First-principles data

Ba2Ca2Sb2Se (I4/mmm) by r2SCAN+rVV10 → C11 90.6 GPa, C12 10.1 GPa, C13 10.7 GPa, C33 85.0 GPa, C44 13.5 GPa, C66 20.6 GPa
Co4SbAs3 (Pm) by r2SCAN → C44 53.6 GPa, C55 79.3 GPa, C66 99.8 GPa, C15 0.3 GPa, C25 -4.5 GPa, C35 -2.2 GPa
Si4Ta3Ti3 (Amm2) by r2SCAN → C11 263 GPa, C12 116 GPa, C13 118 GPa, C22 371 GPa, C23 123 GPa, C33 376 GPa
AgMn2Pd6 (C2/m) by r2SCAN → C11 230 GPa, C12 135 GPa, C13 98.1 GPa, C22 194 GPa, C23 128 GPa, C33 231 GPa